DFT results

PW91 predicts that the (010) surface of SnGeSi4 in Imm2 (4.0 Å film, hydrogen-capped) (remark: doubtful: it includes the strain energy of another functional's geometry) has a surface formation energy with respect to the bulk and H2 molecules of 0.073 J/m^2.